At the r2SCAN level, Pd14AuSb (Amm2) shows a net spin moment of 0.16 μB/atom.
According to r2SCAN+rVV10, BaSr2Eu2Cl10 (I4/mmm) has a net spin moment of 0.93 μB/atom.
According to r2SCAN+rVV10, C9H12CuN4O4 (P-1) has a net spin moment of 0.00 μB/atom.
At the r2SCAN+U level, BiMn(AsO4)2 (I-4m2) shows a net spin moment of 0.39 μB/atom.
At the r2SCAN level, MgCo (Fd-3m) shows a net spin moment of 0.80 μB/atom.
According to r2SCAN+U, CsMo2O3(PO4)2 (P21/c) has a net spin moment of 0.00 μB/atom.
According to r2SCAN, Zr2Cu2In (P42/mnm) has a net spin moment of 0.16 μB/atom.
At the r2SCAN level, TiCrFe (Amm2) shows a net spin moment of 0.48 μB/atom.
According to r2SCAN+rVV10, C14H8Cl2FeN5S2 (P-1) has a net spin moment of 0.00 μB/atom.
At the r2SCAN level, SrN2 (P42/mnm) shows a net spin moment of 0.00 μB/atom.
According to r2SCAN+U, ZnNiP2O7 (P-1) has a net spin moment of 0.00 μB/atom.
According to r2SCAN+rVV10, Ba8AgAs5 (I-4) has a net spin moment of 0.00 μB/atom.
At the r2SCAN+U level, MnNbO4 (C2/m) shows a net spin moment of 0.00 μB/atom.
According to r2SCAN+U, MgNiGeO4 (Imma) has a net spin moment of 0.00 μB/atom.
According to r2SCAN+rVV10, FeZrTe2 (Pmna) has a net spin moment of 0.00 μB/atom.
At the r2SCAN+U level, Ni2V2O7 (C2/m) shows a net spin moment of 0.00 μB/atom.
At the r2SCAN level, Rb3RhF7 (Cm) shows a net spin moment of 0.09 μB/atom.
According to r2SCAN+U, K3CrBrF6 (Pbam) has a net spin moment of 0.18 μB/atom.
According to r2SCAN, La8In2Sn (Immm) has a net spin moment of 0.00 μB/atom.
At the r2SCAN+rVV10 level, CuSO3 (C2/m) shows a net spin moment of 0.00 μB/atom.
According to r2SCAN, Fr2HgF5 (P4/mmm) has a net spin moment of 0.00 μB/atom.
According to r2SCAN, FePd4Ag (Pmmm) has a net spin moment of 0.70 μB/atom.
According to r2SCAN+U+rVV10, Fr3Mn2I8 (R-3m) has a net spin moment of 0.69 μB/atom.
At the r2SCAN level, Cu2PdF6 (C2/c) shows a net spin moment of 0.00 μB/atom.